the aqueous cleavage of the Ga-As bond of Ga(OH)2(H2O)-AsH2 (a cluster model of GaAs) by HBr, 3 further explicit waters, etchant at 1 mol/L, its parts already together, a path on which the metal first binds the new group by r2SCAN-D4/SMD//B3LYP-D4 (remark: this method missed its lab check; includes the metal's uptake of water; the metal may hold too few waters) => relative Gibbs energy ΔG of INT2 (bond uncleaved, incoming non-water group bound to the metal, 25 °C, separated reactants as zero) -12.8 kJ mol⁻¹
aqueous cleavage of the Si-O bond of Si(OH)$_{3}$-OPO(OH)$_{2}$ (a cluster model of phosphosilicate glass) by HF together with H$_{3}$O⁺, associative mechanism, 3 additional explicit waters, preformed etchant complex at 1 mol/L by ωB97M-V/SMD//B3LYP-D4 (remark: this method missed its lab check) => ΔG(IM2) relative to isolated reactants (adduct, T = 25 °C) -16.1 kJ mol⁻¹